Calculated properties

- Pd, (10-10) film, about 9 Å thick, with Ni for the outermost Pd: GGA-PBEsol average nearest-neighbor distance ⟨dNN⟩ 2.493 Å, geometric thickness (center to center of the outermost atoms) 6.533 Å, nearest-neighbour separation between a substitutional atom and the host film 2.493 Å
- Al2AsGaP2 [Cm]: PBE+D3(BJ) (remark: doubtful: it includes the strain energy of another functional's geometry) formation energy -0.50 eV per atom
- As3Ga6NPSb [P1], substitutional Ge impurity at the As site (Ge(As)) (site 3 of 3), site fraction 1/12: DFT-LDA DOS near EF (about ±0.4 eV) 0.114 states/eV per atom
- wurtzite ZnTe [P63mc], (11-20) surface, 8.5 Å film: GGA-PBEsol CBM depth below vacuum 3.22 eV [experimental value: ZnTe (F-43m): electron affinity = 3.5 eV (approximate value)]